gaseous Ga(vinyl)3, name: trivinylgallium
functional: ωB97M-V//ωB97X-D3(BJ)
weight of C-centered 2p orbitals in the vertical-ionization hole orbital: 62 %
weight of H-centered 1s orbitals in the vertical-ionization hole orbital: 17 %
weight of Ga-centered 4p orbitals in the vertical-ionization hole orbital: 12 %
weight of C-centered 2s orbitals in the vertical-ionization hole orbital: 6 %
rms radius of the hole orbital for vertical ionization: 2.1 angstrom

gaseous Si(tBu)F3, name: (tert-butyl)trifluorosilane
functional: ωB97M-V//ωB97X-D3(BJ)
weight of C-centered 2p orbitals in the vertical-ionization hole orbital: 54 %
weight of H-centered 1s orbitals in the vertical-ionization hole orbital: 21 %
weight of F-centered 2p orbitals in the vertical-ionization hole orbital: 10 %
weight of Si-centered 3s orbitals in the vertical-ionization hole orbital: 7 %
weight of Si-centered 3p orbitals in the vertical-ionization hole orbital: 5 %
rms radius of the hole orbital for vertical ionization: 1.8 angstrom

gaseous AlMe2(CH2Ph), name: (benzyl)dimethylaluminium
functional: ωB97M-V//ωB97X-D3(BJ)
weight of C-centered 2p orbitals in the vertical-ionization hole orbital: 90 %
rms radius of the hole orbital for vertical ionization: 2.2 angstrom

gaseous Ru(chd)(CO)3, name: tricarbonyl(1,3-cyclohexadiene)ruthenium
functional: ωB97M-V//ωB97X-D3(BJ)
weight of C-centered 2p orbitals in the vertical-ionization hole orbital: 46 %
weight of Ru-centered 4d orbitals in the vertical-ionization hole orbital: 33 %
weight of C-centered 2s orbitals in the vertical-ionization hole orbital: 9 %
weight of O-centered 2p orbitals in the vertical-ionization hole orbital: 6 %
rms radius of the hole orbital for vertical ionization: 1.9 angstrom

gaseous Cu(allyl), name: (allyl)copper
functional: ωB97M-V//ωB97X-D3(BJ)
weight of C-centered 2p orbitals in the vertical-ionization hole orbital: 69 %
weight of Cu-centered 4s orbitals in the vertical-ionization hole orbital: 21 %
weight of Cu-centered 3d orbitals in the vertical-ionization hole orbital: 5 %
rms radius of the hole orbital for vertical ionization: 2.0 angstrom

gaseous Ag(MeCp), name: (methylcyclopentadienyl)silver
functional: ωB97M-V//ωB97X-D3(BJ)
weight of C-centered 2p orbitals in the vertical-ionization hole orbital: 90 %
rms radius of the hole orbital for vertical ionization: 1.9 angstrom

gaseous Al(C5Me5)Me2, name: dimethyl(pentamethylcyclopentadienyl)aluminium
functional: ωB97M-V//ωB97X-D3(BJ)
weight of C-centered 2p orbitals in the vertical-ionization hole orbital: 88 %
weight of H-centered 1s orbitals in the vertical-ionization hole orbital: 8 %
rms radius of the hole orbital for vertical ionization: 2.2 angstrom

gaseous CuCp(PF3), name: (cyclopentadienyl)(trifluorophosphine)copper
functional: ωB97M-V//ωB97X-D3(BJ)
weight of C-centered 2p orbitals in the vertical-ionization hole orbital: 83 %
weight of Cu-centered 3d orbitals in the vertical-ionization hole orbital: 10 %
rms radius of the hole orbital for vertical ionization: 1.9 angstrom

gaseous GeH3Et, name: ethylgermane
functional: ωB97M-V//ωB97X-D3(BJ)
weight of C-centered 2p orbitals in the vertical-ionization hole orbital: 50 %
weight of H-centered 1s orbitals in the vertical-ionization hole orbital: 24 %
weight of Ge-centered 4p orbitals in the vertical-ionization hole orbital: 22 %
rms radius of the hole orbital for vertical ionization: 1.8 angstrom

gaseous AlH2(iPr), name: dihydrido(isopropyl)aluminium
functional: ωB97M-V//ωB97X-D3(BJ)
weight of C-centered 2p orbitals in the vertical-ionization hole orbital: 55 %
weight of H-centered 1s orbitals in the vertical-ionization hole orbital: 28 %
weight of Al-centered 3p orbitals in the vertical-ionization hole orbital: 12 %
rms radius of the hole orbital for vertical ionization: 1.9 angstrom

gaseous Ga(CH2tBu)Cl2, name: dichloro(neopentyl)gallium
functional: ωB97M-V//ωB97X-D3(BJ)
weight of C-centered 2p orbitals in the vertical-ionization hole orbital: 53 %
weight of Cl-centered 3p orbitals in the vertical-ionization hole orbital: 32 %
weight of H-centered 1s orbitals in the vertical-ionization hole orbital: 5 %
rms radius of the hole orbital for vertical ionization: 2.4 angstrom

gaseous InMe(PH3), name: methyl(phosphine)indium
functional: ωB97M-V//ωB97X-D3(BJ)
weight of C-centered 2p orbitals in the vertical-ionization hole orbital: 34 %
weight of In-centered 5s orbitals in the vertical-ionization hole orbital: 30 %
weight of In-centered 5p orbitals in the vertical-ionization hole orbital: 24 %
portion of the vertically ionised orbital falling outside the shells occupied in the free atoms: 5 %
rms radius of the hole orbital for vertical ionization: 2.0 angstrom

gaseous RhCp(C4H6), name: (butadiene)(cyclopentadienyl)rhodium
functional: ωB97M-V//ωB97X-D3(BJ)
weight of C-centered 2p orbitals in the vertical-ionization hole orbital: 59 %
weight of Rh-centered 4d orbitals in the vertical-ionization hole orbital: 34 %
rms radius of the hole orbital for vertical ionization: 2.0 angstrom

gaseous Hf(CH2Ph)Cl3, name: (benzyl)trichlorohafnium
functional: ωB97M-V//ωB97X-D3(BJ)
weight of C-centered 2p orbitals in the vertical-ionization hole orbital: 77 %
weight of Hf-centered 5d orbitals in the vertical-ionization hole orbital: 11 %
weight of Cl-centered 3p orbitals in the vertical-ionization hole orbital: 6 %
rms radius of the hole orbital for vertical ionization: 2.2 angstrom

gaseous CH2=CMeCOOMe, name: methyl methacrylate
functional: ωB97M-V//ωB97X-D3(BJ)
weight of C-centered 2p orbitals in the vertical-ionization hole orbital: 83 %
weight of H-centered 1s orbitals in the vertical-ionization hole orbital: 8 %
weight of O-centered 2p orbitals in the vertical-ionization hole orbital: 7 %
rms radius of the hole orbital for vertical ionization: 1.6 angstrom

gaseous WEtF5, name: ethylpentafluorotungsten
functional: ωB97M-V//ωB97X-D3(BJ)
weight of C-centered 2p orbitals in the vertical-ionization hole orbital: 48 %
weight of W-centered 5d orbitals in the vertical-ionization hole orbital: 18 %
weight of F-centered 2p orbitals in the vertical-ionization hole orbital: 15 %
weight of H-centered 1s orbitals in the vertical-ionization hole orbital: 14 %
rms radius of the hole orbital for vertical ionization: 1.8 angstrom